Simulation summary

crystal	symmetry	system	theory	remark	result
CsInO2	P63/mmc	at 8 GPa	LDA	-	CBM effective mass 0.31 m_0
NaTlO	#186	+1% biaxial strain in the (0001) plane	PET-OMat-S (machine-learned potential)	-	strain energy 1.013 meV/atom; ⟨σ<sub>∥</sub>⟩ (tension positive) 0.747 GPa
SrYCo<sub>4</sub>C<sub>4</sub>	#22	-3% biaxial strain in the (001) plane	PBEsol	-	density of states within about 0.2 eV of the Fermi energy 0.712 states/eV per atom; strain energy 18.89 meV/atom; ⟨σ<sub>∥</sub>⟩ (tension positive) -8.916 GPa
Ru2Ni2Cu	C2/m	-	PBEsol	-	cell length a 8.569 angstrom; lattice parameter b 2.581 angstrom; lattice parameter c 6.247 angstrom; ρ 10.70 g/cc; avg. NN distance r<sub>NN</sub> 2.489 angstrom; conventional unit cell angle β 120.6 °
AlInSb2	P3m1	-	HSEsol	-	calculated energy band gap 0.00 eV
PbSnO<sub>2</sub>	-	ultrathin sheet	PBE0@PBE	-	ionization energy 5.67 eV
SnCuO2	-	sheet	PBE	doubtful	vacuum work function 5.10 eV
RhCo<sub>11</sub>	#25	+1.5% biaxial strain in the (100) plane	PBEsol	-	cell length a 2.467 angstrom; lattice parameter b 12.16 angstrom; lattice parameter c 4.353 angstrom; ρ 9.555 g/cc; avg. NN distance r<sub>NN</sub> 2.450 angstrom; smallest first-neighbour distance of rhodium 2.467 angstrom
In	#166	-	PBE+rVV10L	doubtful: it relaxed to a cell whose proportions differ from the given one's by over 8%	density of states within about 0.4 eV of the Fermi energy 0.454 states/eV per atom
Hf2WTaO8	Cmmm	-1% biaxial strain in the (001) plane	LDA	-	density of states within about 0.4 eV of the Fermi energy 0.514 states/eV per atom; strain energy 2.808 meV/atom; ⟨σ<sub>∥</sub>⟩ (tension positive) -3.575 GPa
CrPS<sub>4</sub>	-	ultrathin sheet	PBE	-	electron affinity (EA) 5.02 eV
NaCuS	#129	+1% biaxial strain in the (001) plane	r2SCAN	-	cell volume per atom 16.9 Å³ per atom
InLiO	#111	-	r2SCAN	-	density of states within about 0.4 eV of the Fermi energy 0.267 states/eV per atom
LiBO2	P21/c	-	PBEsol	-	smallest first-neighbour distance of lithium 1.934 angstrom; distance from lithium to the furthest atom in its first coordination sphere 1.988 angstrom
kesterite-type Cu<sub>2</sub>ZnSnSe<sub>4</sub>	-	-1.2% biaxial strain in the (001) plane	PBEsol	-	strain energy 1.550 meV/atom; ⟨σ<sub>∥</sub>⟩ (tension positive) -0.875 GPa
Dy2FeGa2	C2/m	-	PBE	-	cell volume per atom 20.9 Å³ per atom